Computed values

crystal & system & method & remark & maximum deviation of oxygen from its ideal crystallographic position [Å] \\
\hline
rutile TiO₂ with 3 Ti replaced by V and 1 by Li in a supercell of 16 formula units & lowest in energy of the arrangements tried, cell shape and volume relaxed, space group P1 & r2SCAN+rVV10 & not checked against measurements & 0.15 \\
superlattice of alternating (111) layers of perovskite BaTiO₃ and BaSnO₃ & 1 and 1 cation planes in turn, stress-free, space group Fm-3m & r2SCAN+rVV10 & not checked against measurements & 0.05 \\
8-formula-unit KTaO₃ perovskite supercell with 1 Na substituted for K & stress-free, space group Pm-3m & r2SCAN+rVV10 & not checked against measurements & 0.02 \\